Calculated properties

With r2SCAN with HSE06 band edges, we obtain for a Sn-on-Sb antisite in BiSnSbO₆ (space group P312) a transition level above valence band (0/-1) of 0.02 eV and a transition level below conduction band (0/-1) of 3.43 eV.